substitutional C on an O site with added H near the amorphous Al2O3/amorphous InGaZn4O7 interface, z = 0.3 Å into amorphous Al2O3, with z = 0 at interface 1
functional: HISS
remark: one site in one model; shallow levels aren't counted; the passivant doesn't stay bonded at the defect; a nearby site is lower; a lower state of another sort isn't counted; includes a wider rearrangement of the stack
equilibrium charge state for EF = E_VBM of a-InGaZn4O7: 7 e
q at EF = E_CBM of amorphous InGaZn4O7: -1 e

substitutional zinc (Zn_Hf) near the interface in an amorphous HfO2-on-InGaZn4O7 stack, both layers amorphous, 2.5 Å from interface 1 in a-HfO2, coordinated by 7 O
functional: TASK
remark: one site in one model; shallow levels aren't counted
equilibrium charge state for EF = E_VBM of a-InGaZn4O7: 2 e
q at EF = E_CBM of amorphous InGaZn4O7: -2 e